First-principles data

Within r2SCAN meta-GGA, monoclinic ordered Hf$_{2}$CoNiSi$_{2.5}$Ge$_{1.5}$ (space group Cm) is found to have a mean nearest-neighbour (NN) distance of silicon for a coordination number of 3 of 2.340 Å and a mean nearest-neighbour (NN) distance of germanium for a coordination number of 3 of 2.447 Å.
WTi2C2Si (space group P3m1) was studied in HSE06 hybrid DFT, where its DOS within ~0.4 eV of E$_{F}$ equals 0.310 states/eV per atom.
Within r2SCAN+SOC, Al substituting for In (Al$_\text{In}$) (site 1 of 3) in hexagonal In$_{2}$Pt$_{3}$ (space group P6$_{3}$/mmc) (1/16 substitution) (remark: doubtful: it includes the strain energy of another functional's geometry) is found to have a substitutional energy of -0.78 eV.
Ca5MgZn2 (space group Fmmm) was studied in r2SCAN meta-GGA, where its lattice parameter a equals 11.57 Å, its cell parameter along the b axis equals 11.57 Å and its unit-cell parameter c equals 15.06 Å.
Within r2SCAN meta-GGA, monoclinic SrBa$_{2}$B$_{2}$O$_{6}$(100) (space group C2/m) (8.5 Å thick film) is found to have an electron affinity of 0.66 eV.
tetragonal BiRuSc$_{2}$ (space group P4/mmm) was studied in TM, where its DOS within ~0.4 eV of E$_{F}$ equals 0.383 states/eV per atom.
Within MACE-MPA-0 (machine-learned potential), Cd substituting for Ga (Cd$_\text{Ga}$) in rhombohedral GaPtMg$_{2}$O$_{6}$ (space group R3) (1/4 substitution) is found to have a substitutional energy of 3.20 eV.
tetragonal Ga$_{4}$Cu$_{3}$IrSr$_{2}$ (space group P$\bar{4}$m2) was studied in r2SCAN meta-GGA, where its lattice parameter a equals 4.195 Å and its unit-cell parameter c equals 10.64 Å.
Within r2SCAN+D3(BJ)-ATM, Ca substituting for Mg in SrMgTiPt2 (space group I-4m2) (1 in 5) is found to have a DOS within ~0.4 eV of E$_{F}$ of 0.813 states/eV per atom.
Within DFT (PBEsol), the (100) surface of LaCoAl (space group Pbcm) (5.6 Å film) is found to have a computed band-gap energy of 0.00 eV.
tetragonal Cu$_{2}$PtCo(100) (space group I$\bar{4}$m2) (5.5 Å thick film) was studied in r2SCAN meta-GGA (remark: doubtful: the reference from which the result counts may be unsound), where its surface energy per unit area equals 1.69 J/m².
Within r2SCAN meta-GGA, tetragonal In$_{3}$Y$_{2}$La (space group P4/mmm) is found to have a lattice parameter a of 3.805 Å and a unit-cell parameter c of 11.55 Å.
Within HSEsol, the (10-11) surface of Cr2Pd2C (space group R-3m) (9.6 Å film) (remark: doubtful) is found to have an E$_{vac}$ − E$_{F}$ of 4.46 eV.
Within WC, Nb substituting for Pt (Nb$_\text{Pt}$) (4-fold site) in trigonal diplatinum silicide (space group P31m) (1/18 substitution) is found to have a DOS within ~0.4 eV of E$_{F}$ of 0.327 states/eV per atom.
triclinic CuBaO$_{4}$ (space group P$\bar{1}$) was studied in DFT (PBEsol), where its enthalpy of formation equals -1.22 eV atom⁻¹.
monoclinic Ti$_{2}$CSn (space group C2/m) was studied in PET-MAD-S 1.6 (machine-learned potential), where its atomic volume equals 15.1 Å³/atom.